ScGa₂AlO₆ (scandium gallium aluminum oxide) (space group R-3, rhombohedral), R-3 order with 100% unlike pairs by GGA-PBEsol (remark: doubtful: it includes the strain energy of another functional's geometry) => energy relative to the R3 order 12.57 meV/atom
TlInV₂O₆ (thallium indium vanadium oxide) (space group R-3, rhombohedral), R-3 order with 0% unlike pairs by GGA-PBEsol => energy relative to the R3 order 14.46 meV/atom
ordered Al₁.₅Ga₀.₅O₃ (space group R-3, rhombohedral), R-3 order with 29% unlike pairs by rSCAN (remark: doubtful: it includes the strain energy of another functional's geometry) => energy relative to the R3 order 1.294 meV/atom